Within PET-MAD-S 1.6 (machine-learned potential), PbSnO3 (lead metastannate) [Amm2] (+0.75% (010) biaxial strain) is found to have a frequency of the lowest Γ-point optical mode (negative values denote imaginary frequencies) of -63.14 cm⁻¹.